| Compound | Case | Method | Remark | Result |
|---|---|---|---|---|
| gas-phase reaction AsH2(OEt) → AsH2(OH) + C2H4 | - | PBE0-D3(BJ) | not checked against measurements | enthalpy of activation at 298 K (one step) 255.1 kJ/mol; one-step activation entropy at 298 K and 1 bar 16 J/(mol K) |
| gas-phase reaction TaF4(OtBu) → TaF4(OH) + Me2C=CH2 | - | r2SCAN-D4//PBE0-D3(BJ) | not checked against measurements | enthalpy of activation at 298 K (one step) 134.3 kJ/mol |
| the gas-phase reaction SiH3(NSi2H6) + H2O → SiH2(NSi2H6)(OH) + H2 | NSi2H6: disilylamido | PBE0-D3(BJ) | not checked against measurements; the barrier from the reactants' complex may be much higher | HTS − ΣH(separated reactants) at 298 K, one step 117.8 kJ/mol; single-step activation entropy from isolated reactants at T = 298 K, p = 1 bar -154 J/(mol K) |
| gas-phase reaction As(NHtBu)3 → As(NH2)(NHtBu)2 + Me2C=CH2 | - | ωB97M-V//PBE0-D3(BJ) | not checked against measurements | enthalpy of activation at 298 K (one step) 278.9 kJ/mol; ΔG^‡ for one step at 298 K, 1 bar 277 kJ/mol; ΔG^‡ for one step at 500 K, 1 bar 276 kJ/mol; ΔG^‡ for one step at 700 K, 1 bar 275 kJ/mol |
| the gas-phase reaction In(Me-amd) + H2O → In(OH) + HMe-amd | Me-amd: N,N'-dimethylacetamidinato | CCSD(T)//PBE0-D3(BJ) | not checked against measurements; the saddle lies below the separated products; the reactants first form a complex; the barrier from the reactants' complex may be much higher | HTS − ΣH(separated reactants) at 298 K, one step -21.1 kJ/mol |
| gas-phase reaction Al(CH3CH(CH2)CH3)2(Me-amd) → Al(CH3NC(CH2)NCH3)(CH3CH(CH2)CH3) + CH3CH(CH3)CH3 | Me-amd: N,N'-dimethylacetamidinate | RPBE//PBE0-D3(BJ) | the same calculation in ωB97M-V missed its lab check on main-group barriers | activation enthalpy at 298 K (one step) 238.2 kJ/mol |
| gas-phase reaction GeH3(OMe) → GeH2 + MeOH | - | PBE0-D3(BJ) | not checked against measurements | enthalpy of activation at 298 K (one step) 223.4 kJ/mol; one-step activation entropy at 298 K and 1 bar 3 J/(mol K) |
| the gas-phase reaction HfH4 + NH3 → HfH3(NH2) + H2 | - | ωB97M-V//PBE0-D3(BJ) | not checked against measurements; the reactants first form a complex; the barrier from the reactants' complex may be much higher | HTS − ΣH(separated reactants) at 298 K, one step -18.1 kJ/mol; one-step Gibbs free energy barrier at 298 K and 1 bar relative to the separated reactants 18 kJ/mol; one-step Gibbs free energy barrier at 500 K and 1 bar relative to the separated reactants 42 kJ/mol; one-step Gibbs free energy barrier at 700 K and 1 bar relative to the separated reactants 65 kJ/mol |